Simulation summary

| Formula | Symmetry | System | Theory | Remark | Result |
|---|---|---|---|---|---|
| α-cristobalite SiO2(101) with 4.9 single silanols per nm² | - | band of the O-H stretch of hydrogen-bonded OH bonded to Si (mixed with the O-H stretch of hydrogen-bonded OH bonded to Hf and Si; one mode per cell) at the reacting site after the step O-HfI3* + H2O → O-HfI2(OH)* + HI (earlier: HfI4 binds at O-H and loses I as HI), 1.6 nm² cell | DFT (PBEsol) | the product may have lower forms | average length of the stretching bonds 1.008 angstrom |
| Cu | Fm-3m | cleavage fracture on a (111) plane decorated with Ag_Cu substitutional defects, 1 Ag per primitive in-plane unit cell (planar density 18.09 × 10¹⁴ cm⁻²), electrically neutral cell, fracture plane between layers originally 2.06 Å apart | PBEsol on rescaled r²SCAN geometries | not checked against measurements | W_sep(with Ag) − W_sep(pure) per Ag atom for rigid cleavage -0.34 eV; ideal cleavage strength (rigid separation, estimated at the opening where the r2SCAN stress peaks) 16.8 GPa; relative change in maximum cleavage stress with respect to the pristine crystal, estimated at the separation where the r²SCAN traction peaks -28.9 % |
| monoclinic HfO2 | - | Ba_{Hf}–Ta_{Hf} pair, total magnetic moment 1 μB for q = +2 and 0 μB for q = +1 | r2SCAN meta-GGA | one charge would lose its carrier to a band; such energies were too low in their lab check | vertical transition energy for radiative electron capture, initial charge state +2 3.49 eV |
| amorphous In-Zn oxide (In:Zn = 5:1) | - | O atom (bonded to 3 In; 3.72 Å from the defect) at an O vacancy (charge 0; the missing O was bonded to 3 In; nearest metals In at 1.8 Å, In at 1.9 Å, In at 2.4 Å, Zn at 3.0 Å and In at 3.8 Å) | r2SCAN meta-GGA | such values missed their lab check; a learned potential made the glass | ¹⁷O quadrupole coupling constant (C_Q) 4.84 MHz; η (EFG) 0.52 |